Simulation summary

CoCp(CO)2 adsorbed on fluorinated rutile SnO2(110), with 4.7 terminal F and 4.7 bridging F per nm² (coverage 0.78 per nm², intact) was studied in r2SCAN+rVV10 (remark: the gap nearly closes, so it's sensitive to the cell and method), where its shortest Co_ads–F_surf bond distance equals 2.21 Å, its largest change in Co-C bond length on adsorption equals 0.075 Å, its largest change in C-C bond length on adsorption equals -0.028 Å and its largest change in C-O bond length on adsorption equals -0.017 Å.